{"compound": "InGaZnO₄ in a low-density amorphous state at 4.75 g/cm³", "system": "O vacancy (charge +1; the missing O was bonded to 1 In, 1 Ga and 1 Zn; nearest metals Zn at 1.9 Å, In at 2.1 Å, Ga at 2.1 Å, Ga at 3.1 Å and Zn at 3.7 Å)", "method": "hybrid DFT (HSE06)", "remark": "not checked against measurements; a learned potential made the glass", "relative energy referenced to the average of the two adjacent charge states (if positive, not stable at any Fermi level) [eV]": 0.22}
{"compound": "amorphous In-Ga-Zn oxide (In:Ga:Zn = 1:2:1)", "system": "O vacancy (charge +1; the missing O was bonded to 2 Ga and 1 Zn; nearest metals Ga at 1.7 Å, Zn at 2.0 Å, Ga at 2.6 Å, Zn at 3.4 Å and Ga at 3.5 Å)", "method": "hybrid DFT (HSE06)", "remark": "not checked against measurements; a learned potential made the glass", "relative energy referenced to the average of the two adjacent charge states (if positive, not stable at any Fermi level) [eV]": 0.38}
{"compound": "non-crystalline In–Ga–Zn oxide with [In]:[Ga]:[Zn] = 2:1:1", "system": "O vacancy (charge +1; the missing O was bonded to 2 In and 2 Zn; nearest metals Zn at 1.9 Å, Zn at 2.0 Å, In at 2.4 Å, In at 2.5 Å and Ga at 3.3 Å)", "method": "hybrid DFT (HSE06)", "remark": "not checked against measurements; a learned potential made the glass; it may ionize in a larger cell", "relative energy referenced to the average of the two adjacent charge states (if positive, not stable at any Fermi level) [eV]": 0.31}
{"compound": "amorphous In-Ga-Zn oxide (In:Ga:Zn = 1:1:2)", "system": "O vacancy holding one H (charge 0; as H on metal; the missing O was bonded to 2 In and 2 Zn; nearest metals In at 1.9 Å, Zn at 2.0 Å, Zn at 2.2 Å, In at 2.7 Å and Zn at 3.5 Å)", "method": "hybrid DFT (HSE06)", "remark": "not checked against measurements; a learned potential made the glass", "relative energy referenced to the average of the two adjacent charge states (if positive, not stable at any Fermi level) [eV]": 0.89}
{"compound": "non-crystalline In–Ga–Zn oxide with [In]:[Ga]:[Zn] = 1:4:1", "system": "O vacancy holding two H (charge +1; as H2; the missing O was bonded to 1 In and 2 Ga; nearest metals Ga at 2.1 Å, In at 2.5 Å, Ga at 2.6 Å, Ga at 2.9 Å and Ga at 3.4 Å)", "method": "hybrid DFT (HSE06)", "remark": "not checked against measurements; a learned potential made the glass", "relative energy referenced to the average of the two adjacent charge states (if positive, not stable at any Fermi level) [eV]": 1.54}
{"compound": "non-crystalline In–Ga–Zn oxide with [In]:[Ga]:[Zn] = 2:3:1", "system": "O vacancy (charge +1; the missing O was bonded to 1 In and 2 Ga; nearest metals Ga at 1.7 Å, In at 2.1 Å, Ga at 2.6 Å, Ga at 2.6 Å and Ga at 3.4 Å)", "method": "hybrid DFT (HSE06)", "remark": "not checked against measurements; a learned potential made the glass", "relative energy referenced to the average of the two adjacent charge states (if positive, not stable at any Fermi level) [eV]": 0.86}
{"compound": "amorphous gallium-zinc oxide (2:1 Ga:Zn)", "system": "O vacancy (charge +1; the missing O was bonded to 2 Ga and 2 Zn; nearest metals Ga at 1.8 Å, Ga at 2.0 Å, Zn at 2.5 Å, Zn at 2.5 Å and Zn at 2.8 Å)", "method": "hybrid DFT (HSE06)", "remark": "not checked against measurements; a learned potential made the glass", "relative energy referenced to the average of the two adjacent charge states (if positive, not stable at any Fermi level) [eV]": 0.72}
{"compound": "amorphous gallium-zinc oxide (1:5 Ga:Zn)", "system": "O vacancy (charge +1; the missing O was bonded to 1 Ga and 3 Zn; nearest metals Ga at 1.7 Å, Zn at 1.8 Å, Zn at 2.8 Å, Zn at 2.8 Å and Zn at 3.1 Å)", "method": "hybrid DFT (HSE06)", "remark": "not checked against measurements; a learned potential made the glass", "relative energy referenced to the average of the two adjacent charge states (if positive, not stable at any Fermi level) [eV]": 0.91}
{"compound": "amorphous gallium-zinc oxide (1:1 Ga:Zn)", "system": "O vacancy (charge +1; the missing O was bonded to 2 Ga and 2 Zn; nearest metals Ga at 1.9 Å, Zn at 1.9 Å, Zn at 2.5 Å, Zn at 3.0 Å and Ga at 3.1 Å)", "method": "hybrid DFT (HSE06)", "remark": "not checked against measurements; a learned potential made the glass", "relative energy referenced to the average of the two adjacent charge states (if positive, not stable at any Fermi level) [eV]": 0.36}
{"compound": "Ga₂O₃ in the amorphous state", "system": "O vacancy (charge +1; the missing O was bonded to 3 Ga; nearest metals Ga at 1.7 Å, Ga at 1.8 Å, Ga at 2.1 Å, Ga at 3.1 Å and Ga at 3.1 Å)", "method": "hybrid DFT (HSE06)", "remark": "not checked against measurements; a learned potential made the glass", "relative energy referenced to the average of the two adjacent charge states (if positive, not stable at any Fermi level) [eV]": 0.96}
{"compound": "amorphous gallium-zinc oxide (5:1 Ga:Zn)", "system": "O vacancy holding one H (charge 0; as H on metal; the missing O was bonded to 2 Ga and 1 Zn; nearest metals Ga at 1.7 Å, Ga at 1.8 Å, Zn at 2.4 Å, Ga at 2.9 Å and Ga at 3.1 Å)", "method": "hybrid DFT (HSE06)", "remark": "not checked against measurements; a learned potential made the glass", "relative energy referenced to the average of the two adjacent charge states (if positive, not stable at any Fermi level) [eV]": 2.11}
{"compound": "amorphous indium-zinc oxide (2:1 In:Zn)", "system": "O vacancy holding one H (charge 0; as H on metal; the missing O was bonded to 3 In; nearest metals In at 2.0 Å, In at 2.0 Å, In at 2.7 Å, In at 3.4 Å and In at 3.5 Å)", "method": "hybrid DFT (HSE06)", "remark": "not checked against measurements; a learned potential made the glass; it may ionize in a larger cell", "relative energy referenced to the average of the two adjacent charge states (if positive, not stable at any Fermi level) [eV]": 1.82}
{"compound": "non-crystalline In–Ga–Zn oxide with [In]:[Ga]:[Zn] = 2:1:3", "system": "O vacancy (charge +1; the missing O was bonded to 1 Ga and 3 Zn; nearest metals Ga at 1.8 Å, Zn at 1.9 Å, Zn at 2.4 Å, Zn at 2.4 Å and Zn at 3.3 Å)", "method": "hybrid DFT (HSE06)", "remark": "not checked against measurements; a learned potential made the glass; it may ionize in a larger cell", "relative energy referenced to the average of the two adjacent charge states (if positive, not stable at any Fermi level) [eV]": 0.97}
{"compound": "non-crystalline In–Ga–Zn oxide with [In]:[Ga]:[Zn] = 1:3:6", "system": "O vacancy (charge +1; the missing O was bonded to 4 Zn; nearest metals Zn at 1.9 Å, Zn at 2.0 Å, Zn at 2.3 Å, Zn at 2.5 Å and Zn at 2.6 Å)", "method": "hybrid DFT (HSE06)", "remark": "not checked against measurements; a learned potential made the glass; it may ionize in a larger cell", "relative energy referenced to the average of the two adjacent charge states (if positive, not stable at any Fermi level) [eV]": 0.25}
{"compound": "amorphous indium-gallium oxide (2:1 In:Ga)", "system": "O vacancy (charge +1; the missing O was bonded to 2 In and 1 Ga; nearest metals Ga at 1.8 Å, In at 2.2 Å, In at 2.6 Å, In at 3.2 Å and In at 3.4 Å)", "method": "hybrid DFT (HSE06)", "remark": "not checked against measurements; a learned potential made the glass; it may ionize in a larger cell", "relative energy referenced to the average of the two adjacent charge states (if positive, not stable at any Fermi level) [eV]": 0.74}
{"compound": "amorphous indium-gallium oxide (1:2 In:Ga)", "system": "O vacancy (charge +1; the missing O was bonded to 2 In and 1 Ga; nearest metals Ga at 1.9 Å, In at 2.1 Å, In at 2.7 Å, Ga at 3.5 Å and Ga at 3.5 Å)", "method": "hybrid DFT (HSE06)", "remark": "not checked against measurements; a learned potential made the glass", "relative energy referenced to the average of the two adjacent charge states (if positive, not stable at any Fermi level) [eV]": 0.66}